orthorhombic LiGaSi2O6 (space group Ibam), temperature: 1200 by PET-MAD, by classical dynamics at 300 K → linear CTE at 300 K (MD, universal potential) 6.5 ppm/°C